* GaAlN2 (Pmn21), at 6 GPa: DFT (PBEsol) mean atomic volume 11 Å³ per atom
* PbGe₄Se₃Te₂ (#160): optB88-vdW mean atomic volume 28 Å³ per atom
* Si₇C₆Ge (#8), under 8 GPa pressure: r2SCAN meta-GGA mean atomic volume 11 Å³ per atom
* SnSiWO6 (R3): DFT (PBE) mean atomic volume 13 Å³ per atom